| Compound | Case | Functional | Remark | Result |
|---|---|---|---|---|
| an O vacancy with added N near the interface of amorphous HfO2 on amorphous InGaZn4O7 | 0.2 Å into the amorphous HfO2 from interface 1 | HISS | one site in one model; includes a wider rearrangement of the stack; the same calculation in HSE06 missed its lab check | Fermi level above the amorphous InGaZn4O7 VBM at which charge states +3 and +2 have equal formation energy 1.51 eV |
| missing O atom with S added, near the boundary of amorphous Al2O3 on amorphous InGaZn4O7 | d_int = 0.1 Å (in a-Al2O3, from interface #1) | HISS | one site in one model; the defect moves or rebonds away from this site; includes a wider rearrangement of the stack; its depth differs with its charge; the same calculation in HSE06 missed its lab check | Fermi level above the amorphous InGaZn4O7 VBM at which charge states +2 and 0 have equal formation energy 1.98 eV |